First-principles data

aqueous conversion of [Zr(C4H5NO4)(OH)2(H2O)2] (distorted pentagonal bipyramidal, singlet, ligand bound by 1 amine N and 2 carboxyl O) to [Zr(C4H5NO4)(OH)2(H2O)] (octahedral, singlet, ligand bound by 1 amine N and 2 carboxyl O), balanced by liquid water; ligand, in any protonation state: L-aspartate / LC-ωPBE-D3(BJ)/SMD//B3LYP-D4 with no outer waters (remark: not checked against measurements) / standard Gibbs energy change at 25 °C -7.4 kJ/mol
amorphous phase of In-Ga-Zn-O with 2:3:1 cation stoichiometry, In atom (bonded to 5 O; 3.34 Å from the defect) at an O vacancy (charge +2; the missing O was bonded to 4 In; nearest metals In at 2.2 Å, In at 2.4 Å, In at 2.6 Å, Ga at 2.7 Å and In at 2.8 Å) / r²SCAN (remark: such values missed their lab check, which had only other elements; a learned potential made the glass) / quadrupole coupling C_Q of ¹¹⁵In 200 MHz / field-gradient asymmetry η 0.87
amorphous HfO2/amorphous InGaZn4O7 heterostructure, O vacancy (charge 0; 0.6 Å into the amorphous InGaZn4O7 from the interface; nearest its centre are Ga at 1.5 Å, Hf at 2.0 Å and Zn at 2.0 Å) in a stack / PBEsol on HSE06 geometries (remark: atoms' shifts narrowly missed their lab check; one small model of the interface) / initial-state O 1s binding-energy shift caused by the defect (one atom 3.5 Å from the defect's centre) 0.12 eV / initial-state Zn 2p binding-energy shift caused by the defect (one atom 3.5 Å from the defect's centre, the lower in value of 2 sorts there) 0.03 eV / initial-state Zn 2p binding-energy shift caused by the defect (one atom 3.5 Å from the defect's centre, the higher in value of 2 sorts there) 0.18 eV
reaction Ir(C2H4)2(acac)* → Ir(CH3C(O)CC(CH3)O)(C2H4)2* + H* on Ir(111) precovered with 2.5 acac per nm², 1.61 nm² cell, acac: acetylacetonate / rev-vdW-DF2 (remark: the barrier may be far too high, as the path may not begin at the reactant's lowest pose) / C-H distance in the transition state (breaking bond) 1.38 Å / magnitude of the transition state's imaginary frequency (rigid slab) 309 cm-1 / net Bader charge on the adsorbate in the transition state -0.62 e / zero-point correction to the forward barrier -0.13 eV
intermediate in the aqueous oxidation of the Si-Si bond of SiF3-Si(OH)3 (a cluster model of silicon) by peracetic acid, 3 further explicit waters, etchant at 1 mol/L, multistep oxidation; at this point: adduct / B3LYP-D4/C-PCM / Si-Si distance (bond to the leaving group) 2.367 Å / Si-O distance (new bond) 1.809 Å / angle between the new bond and the bond to the leaving group 84 degrees
a single Co adatom on Al(111) with In in a quarter of its top layer / GGA-PBEsol (remark: the same calculation in r2SCAN+rVV10 missed its lab check on metal adatoms; the adatom is metastable, as it's lower once it enters or rearranges the surface; functionals disagree on its spin; the added element's arrangement is assumed) / adsorption energy from the free atom (negative if bound) -4.832 eV
monoclinic zirconia [P21/c], point defect Rh_Zr, charge +2, spin 3/2, about C1 symmetry, nucleus: Zr with 7 O at 2.03 to 2.29 Å, 3.8 Å from the atom with the most spin / HSE (remark: hardly checked against measurements for such a metal; a lower, rearranged state exists; the isotropic part is numerically unsure by about 3 MHz; the isotropic part lacks core polarization) / principal ⁹¹Zr hyperfine value (smallest in size) 2.69 MHz / principal ⁹¹Zr hyperfine value (middle in size) 3.23 MHz / principal ⁹¹Zr hyperfine value (largest in size) 3.96 MHz
the gas-phase protolysis Rh(EtCp)(chd) + HCOOH → Rh(HCOO)(chd) + EtCpH, EtCpH: 1-ethylcyclopentadiene, chd: 1,3-cyclohexadiene / r2SCAN-D4//ωB97X-D3(BJ) (remark: the same calculation in ωB97M-V missed its lab check on activation energies; the saddle lies below the separated products) / activation enthalpy at 298 K (from separated reactants, singlet path) 84.6 kJ/mol